crystal & symmetry & system & method & remark & result \\
\hline
TiCr$_4$As$_3$S & C2/m & - & PBEsol & - & shear modulus of elasticity 99 GPa; E-modulus 245 GPa \\
Ce4Ni3N7 & Immm & (001) surface, no spin & r²SCAN+rVV10 & - & surface energy σ 1.54 J/m2 \\
La$_5$Au$_2$Bi$_3$Sb$_2$ (01$\bar{1}$4) & P$\bar{3}$m1 & - & the study of a molecule's splitting in DFT (r²SCAN, on a path from the gas that only a learned potential relaxed) & on (01−14) & E$_a$(H$_2$(g) dissociative adsorption, r2SCAN) 0 eV \\
Na2BaGeTe4 & I-42m & - & r²SCAN+rVV10 & - & enthalpy of formation -0.99 eV per atom \\
Cs7LaIr6O21 & P63/mmc & - & PBEsol & - & net magnetic moment μ 0.00 μ_B/atom \\
ordered Hf$_{0.5}$Zr$_{0.5}$NiGe & P$\bar{4}$m2 & - & r²SCAN & - & enthalpy of formation -0.83 eV per atom \\
Tc$_9$Al$_8$Ge$_{10}$ & I4mm & - & PBEsol & - & shear modulus of elasticity 137 GPa; E-modulus 331 GPa \\
Mg2CdF6 & P42/mnm & - & r²SCAN & - & enthalpy of formation -3.38 eV per atom \\
NiIr$_2$ZnGaGe$_2$ & P4/nmm & - & r²SCAN & - & volume per atom 14.4 Å^3/atom \\
Gd8Si4O19 & P21 & - & r²SCAN & - & shear modulus of elasticity 62 GPa; E-modulus 162 GPa \\
NpAl$_3$ & Pm$\bar{3}$m & - & r²SCAN & - & mean formation energy of a set of vacancies 1.76 eV \\
AcAlP$_2$ & Pnma & - & r²SCAN & - & density ρ 5.41 g cm⁻³; decomposition energy ΔE$_d$ (compound minus competing phases) 78 meV/atom; cohesive energy E$_c$ 4.65 eV per atom \\
NbSi & Cmcm & (111) surface & r²SCAN & - & WF 4.45 eV \\
Li$_7$Cd$_5$GaGe$_3$O$_{16}$ & P1 & interstitial H & the study of a defect in DD-RSH-CAM (with r²SCAN's lattice and size correction) & - & interstitial H donor level below the CBM (DD-RSH-CAM) 0.09 eV; defect acceptor level above the VBM (DD-RSH-CAM) 4.95 eV; depth of the deepest CTL from the closest band edge (DD-RSH-CAM functional) 0.09 eV; formation energy of interstitial H⁺ with the Fermi level at the valence band maximum (DD-RSH-CAM, H$_2$ gas reference) -3.48 eV \\
Cs$_2$CdSnO$_4$ & I$\bar{4}$ & - & r²SCAN & - & bulk modulus 46 GPa \\
AgCuZnSnO$_4$ & I$\bar{4}$ & face: (0 0 1) & a learned potential, on slabs that it relaxed and DFT didn't & - & Wulff-averaged surface energy from slabs optimized by a machine learning interatomic potential without DFT relaxation 0.73 J/m2; fractional contribution of the dominant facet family to the Wulff surface area, using MLFF-relaxed rather than DFT-relaxed slabs 69 %; flatness of the equilibrium crystal shape from slabs relaxed with a machine-learning potential rather than DFT 1.01; elongation of the equilibrium crystal shape from slabs relaxed with a machine-learned potential rather than DFT 1; equilibrium morphology sphericity (slabs optimised by ML potential, not by DFT) 0.92; Wulff area fraction of {001} from slabs relaxed with a machine-learned potential and not with DFT 1 % \\
CsLaOs$_4$Si$_4$ & P4/mmm & - & PBEsol & - & enthalpy of formation -0.33 eV per atom \\
LaP2O2N3 & P21/c & - & r²SCAN & - & enthalpy of formation -1.89 eV per atom \\
CdAs$_4$ & P2$_1$/c & - & the study of doping limits (r²SCAN, against HSE06's band edges) & - & p-type doping limit above the VBM -1.13 eV; upper limit of the Fermi level under n-type doping, measured down from the CBM -0.06 eV \\
PbNb$_8$O$_{21}$ & P2/c & - & r²SCAN & - & shear modulus of elasticity 60 GPa; E-modulus 155 GPa \\
AlZrTe$_2$ (10$\bar{1}$2) & P$\bar{3}$m1 & - & r²SCAN & - & WF 4.21 eV \\
MgLi₂SiTe₂Se₂ & Pc & - & HSE06 & - & calculated band gap E$_g$ 3.00 eV \\
Cu2NiSi & Cmce & (110) surface, no spin & r²SCAN & - & surface energy σ 1.58 J/m2 \\
NbMn$_6$RuAs$_2$ & P4mm & - & r²SCAN & the magnetic order is undecided & max. atomic moment 3.87 Bohr magnetons; volume magnetization μ$_{0M}$ 0.05 T; magnitude of the spin polarization at the Fermi level 12 %; E(lowest non-FM order) − E(FM) -197 meV per magnetic atom \\